First-principles data

Crystal  System  Method  Remark  Result
HCl(ads) → Cl(ads) + H(ads) on Rh(211) with 5.6 Cl atoms per nm² preadsorbed  1.07 nm² cell  harmonic transition-state theory on RPBE//rev-vdW-DF2  any barrier to entering the layer is left out  log10 of the reaction probability per collision from the gas (300 °C, if the layer doesn't block it) -4.9
loss of one H atom from adsorbed CH3CH2OH to the Ru(0001) surface, leaving CH3CHOH* and H*, at a CH2CHCHCH2 precoverage of 2.0 per nm²  1.02 nm² cell  harmonic transition-state theory on RPBE//rev-vdW-DF2  any barrier to entering the layer is left out  log10 of the reaction probability per collision from the gas (300 °C, if the layer doesn't block it) -13.7
loss of one O atom from adsorbed MoO2I2 to the Mo(321) surface, leaving MoOI2* and O*, at a NH precoverage of 12.6 per nm²  1.11 nm² cell  harmonic transition-state theory on RPBE//rev-vdW-DF2  the barrier may be too high, as the path starts above the reactants' lowest state; the layer rearranges into a higher form than its reference, and a lower one may exist; may be too fast, as any rise to the separated fragments isn't counted  log10 of the reaction probability per collision from the gas (300 °C, if the layer doesn't block it) 0.0
reaction SiH3CH3* → CH3* + SiH3* on Si-terminated MnP-type RhSi(011) (axes b < a < c) precovered with 4.4 CH2CHCH2 per nm²  1.58 nm² cell  harmonic transition-state theory on RPBE//rev-vdW-DF2  the barrier may be too high, as the path starts above the reactants' lowest state; the layer rearranges into a higher form than its reference, and a lower one may exist  log10 of the reaction probability per collision from the gas (300 °C, if the layer doesn't block it) -57.1
reaction Ti(N(CH3)2)2Cl2* → Ti(CH3NCH2)(N(CH3)2)Cl2* + H* on Al-terminated γ-TiAl(110) precovered with 7.3 Cl per nm²  1.37 nm² cell  harmonic transition-state theory on RPBE//rev-vdW-DF2  the layer has a lower arrangement that the search missed; the barrier may be too high, as the path starts above the reactants' lowest state; the surface itself rearranges; counts from the reactant's rearranged layer; the top may be too high, as its layer is in a higher form than the reactant's; the search may have missed a lower arrangement of the layer; may include a further rebuilding of the surface; the layer is metastable; the barrier may be too low, as DFT didn't follow the whole path; any barrier to entering the layer is left out; may be too fast, as any rise to the separated fragments isn't counted  log10 of the reaction probability per collision from the gas (300 °C, if the layer doesn't block it) -33.8
the reaction Si2Cl6* → SiCl2SiCl3* + Cl* on Si-terminated Mo3Si(110) precovered with 3.0 PF3 per nm²  1.35 nm² cell  harmonic transition-state theory on RPBE//rev-vdW-DF2  the layer rearranges into a higher form than its reference, and a lower one may exist; any barrier to entering the layer is left out; may be too fast, as any rise to the separated fragments isn't counted  log10 of the reaction probability per collision from the gas (300 °C, if the layer doesn't block it) -26.9
reaction Ru(acac)2(CO)2* → Ru(acac)(CO)2* + acac* on Al-terminated RuAl(100) precovered with 2.5 CH3 per nm²  1.61 nm² cell, acac: acetylacetonate  harmonic transition-state theory on optB88-vdW//rev-vdW-DF2  the same calculation in rev-vdW-DF2 missed its lab check on clean surfaces' barriers; any barrier to entering the layer is left out; may be too fast, as any rise to the separated fragments isn't counted  log10 of the reaction probability per collision from the gas (300 °C, if the layer doesn't block it) 0.0
reaction SiH3N(CH3)2* → N(CH3)2* + SiH3* on Si-terminated tetragonal MoSi2(112) precovered with 3.6 (Cp) per nm²  1.65 nm² cell  harmonic transition-state theory on RPBE//rev-vdW-DF2  the layer rearranges into a higher form than its reference, and a lower one may exist; the search may have missed a lower arrangement of the layer; may be too fast, as any rise to the separated fragments isn't counted  log10 of the reaction probability per collision from the gas (300 °C, if the layer doesn't block it) -31.9
reaction Al(C2H5)2(Cp)* → Al(C2H5)(Cp)* + C2H5* on Al-terminated NiAl(100)  -  harmonic transition-state theory on rev-vdW-DF2  this method missed its lab check on barriers  log10 of the reaction probability per collision from the gas (300 °C) 0.0
reaction AlH3(N(CH3)3)* → AlH3* + N(CH3)3* on Al/Ir-terminated IrAl(110) precovered with 6.8 Cl per nm²  1.02 nm² cell  harmonic transition-state theory on RPBE//rev-vdW-DF2  any barrier to entering the layer is left out; may be too fast, as any rise to the separated fragments isn't counted  log10 of the reaction probability per collision from the gas (300 °C, if the layer doesn't block it) 0.0
the reaction SiHCl3* → SiCl3* + H* on Si-terminated tetragonal WSi2(112) precovered with 8.0 Cl per nm²  1.24 nm² cell  harmonic transition-state theory on RPBE//rev-vdW-DF2  the surface itself rearranges; counts from the reactant's rearranged layer; the top may be too high, as its layer is in a higher form than the reactant's; may include a further rebuilding of the surface; may be too fast, as any rise to the separated fragments isn't counted  log10 of the reaction probability per collision from the gas (300 °C, if the layer doesn't block it) -42.5
reaction RhCl(CO)2* → Rh(CO)2* + Cl* on Al/Rh-terminated RhAl(110) precovered with 5.9 Cl per nm²  1.01 nm² cell  harmonic transition-state theory on RPBE//rev-vdW-DF2  the saddle has no imaginary mode on a rigid slab; may be too fast, as any rise to the separated fragments isn't counted  log10 of the reaction probability per collision from the gas (300 °C, if the layer doesn't block it) -4.2
N2H4* decomposition to 2 NH2* on the (211) surface of iridium already carrying 1.6 cyclopentadienyl (Cp) groups per square nanometer  1.82 nm² cell  harmonic transition-state theory on r2SCAN+rVV10//rev-vdW-DF2  the same calculation in rev-vdW-DF2 missed its lab check on clean surfaces' barriers; any barrier to entering the layer is left out  log10 of the reaction probability per collision from the gas (300 °C, if the layer doesn't block it) 0.0
the reaction AlH3(N(CH3)3)* → AlH3* + N(CH3)3* on Al-terminated Al3Ti(110) precovered with 10.0 Cl per nm²  1.4 nm² cell  harmonic transition-state theory on rev-vdW-DF2  this method missed its lab check on clean surfaces' barriers; the layer has a lower arrangement that the search missed; the barrier may be too high, as the path starts above the reactants' lowest state; the saddle has no imaginary mode on a rigid slab; the surface itself rearranges; the layer rearranges into a higher form than its reference, and a lower one may exist; may include a further rebuilding of the surface; may be too fast, as any rise to the separated fragments isn't counted  log10 of the reaction probability per collision from the gas (300 °C, if the layer doesn't block it) -11.0
SiH2Cl2* → SiHCl2* + H* on Si-terminated NbSi2(10-12) with 13.7 Si/nm² preadsorbed  1.53 nm² cell  harmonic transition-state theory on RPBE//rev-vdW-DF2  the layer has a lower arrangement that the search missed; the surface itself rearranges  log10 of the reaction probability per collision from the gas (300 °C) -12.4
dissociation of adsorbed SiCl4 into SiCl3* and Cl* on the Ni/Si-terminated (111) surface of NiSi at an EtCp precoverage of 1.9 nm⁻²  1.54 nm² cell  harmonic transition-state theory on RPBE//rev-vdW-DF2  may be too fast, as any rise to the separated fragments isn't counted  log10 of the reaction probability per collision from the gas (300 °C, if the layer doesn't block it) -14.5
reaction Pt(CH3)3(Cp)* → Pt(CH3)2(Cp)* + CH3* on Si-terminated PtSi(011) (axes b < a < c) precovered with 5.7 I per nm²  1.58 nm² cell  harmonic transition-state theory on RPBE//rev-vdW-DF2  the surface itself rearranges; may be too fast, as any rise to the separated fragments isn't counted  log10 of the reaction probability per collision from the gas (300 °C, if the layer doesn't block it) -27.5
reaction SiH3N(CH3)2* → N(CH3)2* + SiH3* on Si-terminated CoSi2(111) precovered with 3.4 (EtCp) per nm²  1.49 nm² cell  harmonic transition-state theory on RPBE//rev-vdW-DF2  the layer has a lower arrangement that the search missed; may be too fast, as any rise to the separated fragments isn't counted  log10 of the reaction probability per collision from the gas (300 °C, if the layer doesn't block it) -32.8
H elimination from adsorbed Si3H8 to adsorbed SiH3SiHSiH3 on Si-terminated IrSi(011) (lattice axes b < a < c) carrying 5.1 F/nm²  1.57 nm² cell  harmonic transition-state theory on optB88-vdW//rev-vdW-DF2  the same calculation in rev-vdW-DF2 missed its lab check on clean surfaces' barriers; any barrier to entering the layer is left out; the saddle is mainly another motion than the bond's breaking  log10 of the reaction probability per collision from the gas (300 °C, if the layer doesn't block it) 0.0
elementary step Ti(CH3)Cl3* → TiCl3* + CH3* on the Si-terminated C54-TiSi2(111) slab bearing 5.9 I per nm²  1.36 nm² cell  harmonic transition-state theory on r2SCAN+rVV10//rev-vdW-DF2  the same calculation in rev-vdW-DF2 missed its lab check on clean surfaces' barriers; the layer has a lower arrangement that the search missed; any barrier to entering the layer is left out; only an estimate, as no saddle converged; may be too fast, as any rise to the separated fragments isn't counted  log10 of the reaction probability per collision from the gas (300 °C, if the layer doesn't block it) -6.1
the reaction CoCp2* → Co(cyclo[CCHCHCHCH])(Cp)* + H* on Co/Si-terminated CoSi(100) precovered with 5.1 CH3 per nm²  1.56 nm² cell  harmonic transition-state theory on optB88-vdW//rev-vdW-DF2  the same calculation in rev-vdW-DF2 missed its lab check on clean surfaces' barriers; any barrier to entering the layer is left out; may be too fast, as any rise to the separated fragments isn't counted  log10 of the reaction probability per collision from the gas (300 °C, if the layer doesn't block it) 0.0
reaction Ni(CH2CHCH2)(Cp)* → Ni(cyclo[CCHCHCHCH])(CH2CHCH2)* + H* on Si-terminated NiSi2(111) precovered with 2.6 N(CH3)2 per nm²  1.15 nm² cell  harmonic transition-state theory on RPBE//rev-vdW-DF2  may be too fast, as any rise to the separated fragments isn't counted  log10 of the reaction probability per collision from the gas (300 °C, if the layer doesn't block it) -23.9
RuCl4* → RuCl3* + Cl* reaction on Ru-precovered (16.5 Ru/nm²) RuSi(110) of CsCl type with Ru/Si termination  0.97 nm² cell  harmonic transition-state theory on RPBE//rev-vdW-DF2  the program warned about an electronic state; may be too fast, as any rise to the separated fragments isn't counted  log10 of the reaction probability per collision from the gas (300 °C) 0.0
surface reaction Cu(hfac)(cod)* -> Cu(cyclo[CH2CH2CHCHCH2CHCHCH])(hfac)* + H* over the Al-terminated (001) surface of θ-phase CuAl2 precovered with 1.6 CH3CH(CH2)CH3 per nm²  1.83 nm² cell, cod: 1,5-cyclooctadiene, hfac: hexafluoroacetylacetonate  harmonic transition-state theory on RPBE//rev-vdW-DF2  the layer has a lower arrangement that the search missed; may be too fast, as any rise to the separated fragments isn't counted  log10 of the reaction probability per collision from the gas (300 °C, if the layer doesn't block it) -13.7